Calculated properties

CaF₆Ti (R3̄m); DFT (PBEsol); formation energy -3.5 eV/atom
Au₈GaZn₂ (C2/m); MACE-MPA-0 (machine-learned potential); formation energy -0.1 eV/atom
Fe₃Mn₁₃ (Amm2); SevenNet-0 (machine-learned potential); formation energy 0.0 eV/atom
IrNi₃Pt₄ (I4/mmm); r2SCAN meta-GGA; formation energy -0.1 eV/atom
CdPb₅Se₃Te₃ (P3m1); DFT (PBEsol); formation energy -0.4 eV/atom
Mo₃PtS₄Te₄ (R3m); BEEF-vdW (remark: doubtful: it includes the strain energy of another functional's geometry); formation energy -0.5 eV/atom
AgGaOS (P21/c); DFT-LDA; formation energy -1.0 eV/atom
MgPbSe₂ (Pmmn); vdW-DF3-opt2; formation energy -0.8 eV/atom
Co₅Mn₃ (Pmm2); DFT (PBEsol); formation energy 0.0 eV/atom
In2Ga3Al3P8 (P3m1); HSE06 hybrid DFT; formation energy -0.5 eV/atom
Cs₃FO₄ (I4/mmm); TPSS (remark: doubtful: it includes the strain energy of another functional's geometry); formation energy -1.2 eV/atom
SSe₂TeTiW (P3m1); SevenNet-l3i5 (machine-learned potential) (remark: doubtful: it includes the strain energy of another functional's geometry); formation energy -0.7 eV/atom
AlC₂TiW₂ (P6₃/mmc); PET-OMat-S (machine-learned potential); formation energy -0.4 eV/atom
AgBaNaS₄Ti (I4̄); DFT (PBEsol); formation energy -1.3 eV/atom
InPaRu₂ (Fm3̄m); DFT (PBEsol); formation energy -0.3 eV/atom
AgCsS₃ (C2/c); HSE06 hybrid DFT; formation energy -0.5 eV/atom